DFT results

CoTe (P6$_3$/mmc), in the RhTe lattice
functional: PBEsol
remark: doubtful
spin polarisation near the Fermi level: -34.27 %